* ZnAl2As4 (space group Pna21), temperature: 300, bands: hse06, carriers: holes, doping: 19: AMSET (r²SCAN's bands fitted to HSE06's, with spin-orbit coupling) mobility of holes at 300 K by AMSET 172 cm²/(V s), mobility of holes at 300 K by AMSET along the second-best axis 141 cm²/(V s), share of polar phonons in the pure crystal's scattering of holes at 300 K 93 %, rate at which polar phonons scatter holes in the pure crystal at 300 K 12.9 per ps, mobility with 10¹⁹ holes per cm³ at 300 K by AMSET 94 cm²/(V s), conductivity with 10¹⁹ holes per cm³ at 300 K by AMSET 151 S/cm
* AcGaAlH (space group P3m1, #156), temperature: 300, bands: hse06, carriers: holes, doping: 19: AMSET without the carriers' screening of phonons (r²SCAN's bands fitted to HSE06's, with spin-orbit coupling) mobility of holes at 300 K by AMSET 2542 cm²/(V s), mobility of holes at 300 K by AMSET along the second-best axis 3358 cm²/(V s), share of polar phonons in the pure crystal's scattering of holes at 300 K 86 %, rate at which polar phonons scatter holes in the pure crystal at 300 K 4.2 per ps, mobility with 10¹⁹ holes per cm³ at 300 K by AMSET 895 cm²/(V s), conductivity with 10¹⁹ holes per cm³ at 300 K by AMSET 1434 S/cm
* tetragonal potassium azide, temperature: 300, bands: hse06, carriers: holes, doping: 19: AMSET (r²SCAN's bands fitted to HSE06's, with spin-orbit coupling) mobility of holes at 300 K by AMSET 2 cm²/(V s), mobility of holes at 300 K by AMSET along the second-best axis 2 cm²/(V s), share of polar phonons in the pure crystal's scattering of holes at 300 K 99 %, rate at which polar phonons scatter holes in the pure crystal at 300 K 587.7 per ps, mobility with 10¹⁹ holes per cm³ at 300 K by AMSET 2 cm²/(V s), conductivity with 10¹⁹ holes per cm³ at 300 K by AMSET 4 S/cm
* 2H-LiNbS2 (space group P63/mmc), temperature: 300, bands: hse06, carriers: holes, doping: 19: AMSET without the carriers' screening of phonons (r²SCAN's bands fitted to HSE06's, with spin-orbit coupling) mobility of holes at 300 K by AMSET 305 cm²/(V s), mobility of holes at 300 K by AMSET along the second-best axis 322 cm²/(V s), share of polar phonons in the pure crystal's scattering of holes at 300 K 93 %, rate at which polar phonons scatter holes in the pure crystal at 300 K 10.2 per ps, mobility with 10¹⁹ holes per cm³ at 300 K by AMSET 110 cm²/(V s), conductivity with 10¹⁹ holes per cm³ at 300 K by AMSET 177 S/cm
* YHS (space group P-6m2, #187), temperature: 300, bands: hse06, carriers: holes, doping: 19: AMSET (r²SCAN's bands fitted to HSE06's, with spin-orbit coupling) mobility of holes at 300 K by AMSET 252 cm²/(V s), mobility of holes at 300 K by AMSET along the second-best axis 345 cm²/(V s), share of polar phonons in the pure crystal's scattering of holes at 300 K 94 %, rate at which polar phonons scatter holes in the pure crystal at 300 K 25.0 per ps, mobility with 10¹⁹ holes per cm³ at 300 K by AMSET 182 cm²/(V s), conductivity with 10¹⁹ holes per cm³ at 300 K by AMSET 292 S/cm
* BPN2 (space group Pmn21, #31), temperature: 300, bands: hse06, carriers: holes, doping: 19: AMSET (r²SCAN's bands fitted to HSE06's, with spin-orbit coupling) mobility of holes at 300 K by AMSET 1004 cm²/(V s), mobility of holes at 300 K by AMSET along the second-best axis 1020 cm²/(V s), share of polar phonons in the pure crystal's scattering of holes at 300 K 75 %, rate at which polar phonons scatter holes in the pure crystal at 300 K 3.1 per ps, mobility with 10¹⁹ holes per cm³ at 300 K by AMSET 121 cm²/(V s), conductivity with 10¹⁹ holes per cm³ at 300 K by AMSET 195 S/cm
* Pb2TeI2 (space group R-3m), temperature: 300, bands: hse06, carriers: holes, doping: 19: AMSET (r²SCAN's bands fitted to HSE06's, with spin-orbit coupling) mobility of holes at 300 K by AMSET 54 cm²/(V s), mobility of holes at 300 K by AMSET along the second-best axis 74 cm²/(V s), share of polar phonons in the pure crystal's scattering of holes at 300 K 98 %, rate at which polar phonons scatter holes in the pure crystal at 300 K 117.3 per ps, mobility with 10¹⁹ holes per cm³ at 300 K by AMSET 118 cm²/(V s), conductivity with 10¹⁹ holes per cm³ at 300 K by AMSET 189 S/cm
* MgHgO2 (space group P63/mmc), temperature: 300, bands: hse06, carriers: holes, doping: 19: AMSET (r²SCAN's bands fitted to HSE06's, with spin-orbit coupling) mobility of holes at 300 K by AMSET 18 cm²/(V s), mobility of holes at 300 K by AMSET along the second-best axis 12 cm²/(V s), share of polar phonons in the pure crystal's scattering of holes at 300 K 94 %, rate at which polar phonons scatter holes in the pure crystal at 300 K 40.7 per ps, mobility with 10¹⁹ holes per cm³ at 300 K by AMSET 10 cm²/(V s), conductivity with 10¹⁹ holes per cm³ at 300 K by AMSET 17 S/cm
* LiRhSeS (space group P3m1, #156), temperature: 300, bands: hse06, carriers: holes, doping: 19: AMSET without the carriers' screening of phonons (r²SCAN's bands fitted to HSE06's, with spin-orbit coupling) mobility of holes at 300 K by AMSET 39 cm²/(V s), mobility of holes at 300 K by AMSET along the second-best axis 47 cm²/(V s), share of polar phonons in the pure crystal's scattering of holes at 300 K 78 %, rate at which polar phonons scatter holes in the pure crystal at 300 K 30.4 per ps, mobility with 10¹⁹ holes per cm³ at 300 K by AMSET 24 cm²/(V s), conductivity with 10¹⁹ holes per cm³ at 300 K by AMSET 38 S/cm
* tetragonal lead titanate, temperature: 300, carriers: holes, doping: 19: AMSET in r²SCAN mobility of holes at 300 K by AMSET 47 cm²/(V s), Seebeck coefficient with 10¹⁹ holes per cm³ at 300 K by AMSET 238 μV/K, peak power factor with holes at 300 K by AMSET 12.3 μW/(cm K²)
* PdGeS3 (space group Pmma, #51), temperature: 300, carriers: holes, doping: 19: AMSET in r²SCAN mobility of holes at 300 K by AMSET 58 cm²/(V s), Seebeck coefficient with 10¹⁹ holes per cm³ at 300 K by AMSET 287 μV/K, peak power factor with holes at 300 K by AMSET 8.2 μW/(cm K²)